DFT results

Cd3MgS2Se2 (R3m, no. 160)
functional: PBEsol
remark: doubtful: the gap is so narrow that the bands may be crossed or inverted
calculated minimum direct energy gap: 0.379 eV